Computed values

Within HSE06 ΔSCF on r²SCAN+rVV10 geometries, a surface O atom (bonded to 3 Hf; 0.5 Å below the surface's top heavy atom; one of 6 alike) of clean m-HfO2(-111) (remark: its lab check passed, but had no case like this) is found to have a core-level O 1s binding energy (from the vacuum level, calibrated to one measured line) of 535.17 eV and a core-level O 1s binding-energy shift (relative to the substrate's own line) of -0.32 eV. An O atom (in C6H15O3Si; bonded to C and Si; one of 2 alike) of reacted Si(OEt)4 (split into C6H15O3Si (on O) and C2H5O (on Si)) on dehydrated amorphous SiO2 with strained, exposed Si sites and 1.4 free OH/nm² (adsorption density 0.69 nm⁻²) was studied in HSE06 ΔSCF on r²SCAN+rVV10 geometries (remark: its lab check passed, but had no case like this; one small patch, and a learned potential made the glass; the surface is metastable, as it has a lower form; other products may be lower), where its core-level O 1s binding energy (from the vacuum level of the adsorbate-free surface, calibrated to one measured line) equals 537.64 eV and its core-level O 1s binding-energy shift (relative to the substrate's own line) equals -0.52 eV. Within HSE06 ΔSCF on r²SCAN+rVV10 geometries, a surface O atom (bonded to 3 Al, and to Zr of the adsorbate; 0.1 Å below the adsorbate-free surface's top heavy atom; O-Al 1.82 to 2.02 Å, O-adsorbate Zr 2.14 Å; one of 2 alike) beside intact adsorbed ZrCl4 on clean α-Al2O3(0001) surface (adsorption density 0.73 nm⁻²) (remark: its lab check passed, but had no case like this) is found to have a core-level O 1s binding energy (from the vacuum level of the adsorbate-free surface, calibrated to one measured line) of 536.37 eV and a core-level O 1s binding-energy shift (relative to the substrate's own line) of 1.13 eV.